Task: estimate the LAK result for Ti₃IrRhIn₃ [P6̄, hexagonal].
Answer: DOS near EF (about ±0.4 eV) 0.470 states/eV per atom

Q: What does LDA give for a (1 1 0)-oriented surface of BaGa₂Al₄ [Cmmm, orthorhombic] (8.6 Å thin film)?
A: The work function φ is 4.13 eV.

Task: estimate the revPBE0 result for Rb2NaHoF6 [Fm-3m].
Answer: largest atomic spin magnetic moment 3.932 Bohr magnetons

Task: estimate the optB88-vdW result for a (0 0 1)-oriented surface of α-iron disilicide (15.3 Å thin film).
Answer: DOS near EF (about ±0.2 eV) 0.436 states/eV per atom

Task: estimate the r2SCAN result for FeIrCo4 [Pmmm] (remark: not the ground state).
Answer: DOS near EF (about ±0.2 eV) 0.850 states/eV per atom, electron spin polarization in an energy window around EF -47.18 % and largest atomic spin magnetic moment 2.816 Bohr magnetons

Q: What does optB88-vdW give for As incorporated on the Ge sublattice (AsGe) (site 3 of 7) in Sn₃Ge₇Si₂ [Cm, monoclinic] (site fraction 1/21)?
A: The DOS near EF (about ±0.4 eV) is 0.156 states/eV per atom.

Q: What does r2SCAN give for H₄MnO₂Br₂ [C2/m, monoclinic] (remark: not the ground state)?
A: The largest atomic spin magnetic moment is 4.529 Bohr magnetons.

Task: estimate the PBEsol result for Cs2La2Bi2S [I4/mmm] (remark: doubtful: it relaxed to a cell whose proportions differ from the given one's by over 8%).
Answer: DOS near EF (about ±0.4 eV) 0.430 states/eV per atom

Q: What does HSE06 give for a neutral Ti-on-Al antisite defect (TiAl) in TiRu₃Al₂ [P4/mmm, tetragonal] (24-atom cell, μi = μi(pure element)) (remark: doubtful: it includes the strain energy of another functional's geometry)?
A: The E_form is -0.73 eV.

Task: estimate the PET-OMat-S (machine-learned potential) result for Cl incorporated on the S sublattice (ClS) (site 4 of 7) in SnGa₄S₇ [Pc, monoclinic] (site fraction 1/14).
Answer: ΔE_sub 0.20 eV

Task: estimate the HSE06 result for a (1 0 0)-oriented surface of Rb₂CaCl₂I₂ [I4/mmm, tetragonal] (13.3 Å thin film).
Answer: EA 1.46 eV

Task: estimate the LDA (VWN) result for Mn incorporated on the Ni sublattice (MnNi) (next to 12 Ni) in Ni₇Sn [Fm3̄m, cubic] (site fraction 1/28).
Answer: DOS near EF (about ±0.4 eV) 1.498 states/eV per atom, electron spin polarization in an energy window around EF -11.20 % and largest atomic spin magnetic moment 2.905 Bohr magnetons

Q: What does SevenNet-l3i5 (machine-learned potential) give for Nb₃TiC₂Ge₂ [P3m1, trigonal]?
A: The elastic stiffness c44 is 82.30 GPa, the Poisson's ratio from the Hill-averaged bulk and shear moduli is 0.299, the longitudinal sound velocity vl (polycrystalline) is 5.931 km/s, the transverse sound velocity vt of the polycrystalline aggregate is 3.174 km/s and the Debye temperature (elastic) is 433.9 K.

Task: estimate the PBEsol result for a (1 1 1)-oriented surface of Mn₃Rh [Pm3̄m, cubic] (8.2 Å thin film).
Answer: calculated band gap 0.00 eV

Q: What does LDA give for Se substituting for I in a sheet of RhClI2 (1 in 16)?
A: The ionization potential (IP) is 5.55 eV.

Q: What does r2SCAN give for a neutral missing Al atom (VAl) (18-fold site) in ZrCrAlC [P6̄m2, hexagonal] (calculated in a cell of 32 atoms)?
A: The avg. 1NN radial relaxation around the defect (+ outward, − inward) is 0.004 angstrom and the max. displacement of host atoms is 0.068 angstrom.

Task: estimate the PBEsol result for a neutral Y-on-Pd antisite defect (YPd) (3-fold site) in Y₂Pd₆P₃ [P31m, trigonal] (33-atom cell, μi = μi(pure element)).
Answer: E_form 0.27 eV

Task: estimate the LDA result for Ge incorporated on the P sublattice (GeP) (site 1 of 7) in Ga₇AlP₇As [Cm, monoclinic] (site fraction 1/14) (remark: doubtful: it includes the strain energy of another functional's geometry).
Answer: ΔE_sub 1.38 eV

Task: estimate the r2SCAN result for a (1 1 0)-oriented surface of MgRhNiIn [F4̄3m, cubic] (4.4 Å thin film).
Answer: DOS near EF (about ±0.2 eV) 0.586 states/eV per atom

Task: estimate the HISS result for a film with its surfaces parallel to the (110) planes of B₄CO₄ (film thickness ~12 Å, plane indexed on the ordered lattice, S replacing the outermost O atoms).
Answer: EA 3.45 eV

Task: estimate the r2SCAN result for Mg substituting for Al in β1-Cu3Al [Fm-3m] (1 in 8).
Answer: DOS near EF (about ±0.4 eV) 0.262 states/eV per atom

Q: What does PBEsol give for ZnInGa [C2/m] (remark: without LO-TO splitting)?
A: The highest-frequency Γ mode without LO–TO splitting is 188 cm^-1.

Q: What does HSE06 give for W incorporated on the Hf sublattice (WHf) (site 2 of 2) in Hf₃Ta₄C₇ [P1̄, triclinic] (site fraction 1/6)?
A: The DOS near EF (about ±0.4 eV) is 0.239 states/eV per atom.

Q: What does PBEsol give for a neutral missing Sn atom (VSn) (next to 4 Au and 8 Pd) in Pd₇Au₆Sn₃ [P4/mmm, tetragonal] (32-atom cell, μi = μi(pure element))?
A: The E_form is 2.24 eV.

Q: What does r2SCAN give for the (100) surface of Cs2IrFCl5 [I4mm] (14.2 Å film)?
A: The ionization potential (IP) is 6.16 eV.

Q: What does r2SCAN give for a neutral missing N atom (VN) (site 3 of 3) in Ta₃W₂N₅ [P6̄m2, hexagonal] (40-atom cell, μi = μi(pure element))?
A: The E_form is 3.97 eV.

Task: estimate the HSE06 result for Sc incorporated on the Y sublattice (ScY) in Y₂Rh₂In [C2/m, monoclinic] (site fraction 1/12).
Answer: ΔE_sub 0.18 eV

Task: estimate the r2SCAN+D3(BJ)-ATM result for In incorporated on the Ca sublattice (InCa) in calcium pyroniobate (Ca₂Nb₂O₇) [Fd3̄m, cubic] (site fraction 1/8).
Answer: calculated width of the largest electronic gap close to EF 2.546 eV and calculated highest occupied to lowest unoccupied eigenvalue gap 0.000 eV
Experimentally, undoped Ca2Nb2O7 (phase not stated) has a band gap of 4.3 eV (powder).

Task: estimate the vdW-DF-cx result for a (112̄0)-oriented surface of TiNbMo₂N₄ [P6̄m2, hexagonal] (7.1 Å thin film).
Answer: work function φ 3.58 eV

Q: What does r2SCAN give for Zr incorporated on the Nb sublattice (ZrNb) (6-fold site) in Nb₃Si₂ [P4/mbm, tetragonal] (site fraction 1/18)?
A: The ΔE_sub is -0.51 eV.

Q: What does r2SCAN+SOC give for Ag incorporated on the Ir sublattice (AgIr) in ScIr₂In [P4/mmm, tetragonal] (site fraction 1/16) (remark: doubtful: it includes the strain energy of another functional's geometry)?
A: The ΔE_sub is 1.13 eV.

Task: estimate the PBEsol result for BaCaFeN2 [C2/m] (remark: not the ground state).
Answer: magnetic moment per atom 0.37 μB per atom